Formula  System  Functional  Remark  ¹⁷O C_Q [MHz]
amorphous InGaZnO4 of low density (4.75 g/cm³)  O atom (bonded to 2 Ga and 2 Zn at 1.88 to 2.35 Å), defect-free, quenched sample 8  HSE06 on r2SCAN geometries  such values missed their lab check; a learned potential made the glass; the sign means little, as η is near 1  3.61